Simulation summary

With HSE06, we obtain for tetragonal Rb2CaMgSb2 in #115 a theoretical band-gap energy of 1.8 eV.

Calculations on cubic Ni6SiGe in #225 (SL with (m, n) = (1, 1)) with MACE-MPA-0 (machine-learned potential) yield a formation enthalpy of -0.4 eV per atom.

With HLE17, we obtain for Mo3MnInSnC2 in P3m1 (1 + 1 superlattice) a DOS near EF (about ±0.4 eV) of 0.690 states/eV per atom, a spin polarisation of the electronic states near the Fermi level of -4.41 % and a largest local spin magnetic moment μ_spin of 3.095 μ_B.

With MS2, we obtain for orthorhombic Pd2B in #58 a theoretical band-gap energy of 0.0 eV.

Calculations on V4Pt in R-3m with PET-MAD-S 1.6 (machine-learned potential) yield a compression modulus of 191 GPa.

With PBEsol, we obtain for Ca4CdPb2 in R-3m a theoretical band-gap energy of 0.0 eV.

With SevenNet-0 (machine-learned potential), we obtain for OsMnSn4 in I422 an average volume per atom of 20 Å3/atom.

With WC, we obtain for rock-salt TiN in #225 a DOS near EF (about ±0.4 eV) of 0.419 states/eV per atom.

With PET-OMat-S (machine-learned potential), we obtain for rhombohedral LaZrP2 in #166 an average volume per atom of 22 Å3/atom.

Calculations on tetragonal AlInSe2 in #123 (SL with (m, n) = (1, 1)) with PBEsol yield an average volume per atom of 22 Å3/atom.

With PBEsol, we obtain for orthorhombic Ba2Sr2Hg3Ga in #25 (SL with (m, n) = (1, 1)) a formation enthalpy of -0.5 eV per atom.

With r²SCAN, we obtain for Ta5VPdAu in Pm (2 + 2 superlattice) a DOS near EF (about ±0.4 eV) of 0.873 states/eV per atom, a spin polarisation of the electronic states near the Fermi level of 16.79 % and a largest local spin magnetic moment μ_spin of 1.423 μ_B.